crystal  symmetry  case  functional  total energy per atom referenced to zero strain [meV/atom]  average in-plane normal stress (+ tensile, − compressive) [GPa]
SiGe  R3m, rhombohedral  under biaxial strain of +1.6% in the (0001) plane  PET-MAD-S 1.6 (machine-learned potential)  5.867  2.684